First-principles data

With r²SCAN with HSE06 band edges, we obtain for the vanadium/AlGaAs2(001) interface (remark: this method failed a lab check: a barrier's change between two contacts on one III–V crystal; this method failed a lab check: a barrier's change between two nitrides or other such compounds on Si or Ge) an electron injection barrier of 1.06 eV and a hole injection barrier of 0.682 eV.
With r2SCAN, we obtain for Fe2CoB2 (iron cobalt boride) (space group P4/mbm) a crystal density of 7.36 g/cm³, a cohesive energy Ec of 5.52 eV per atom and a N(EF) of 0.511 per eV per atom.
With r2SCAN, we obtain for Ti2WIn (space group P4/mmm) a rigidity modulus of 71 GPa and a Young's modulus of 183 GPa.
With r²SCAN+rVV10, we obtain for osmium(0001)/delafossite-type copper aluminum oxide (01−12) (remark: this method failed a lab check: a work of adhesion's change between two substrates) a separation work of 1.56 J/m², a work of adhesion (capped at twice the metal surface energy) of 1.56 J/m² and a wetting angle of 125 degrees.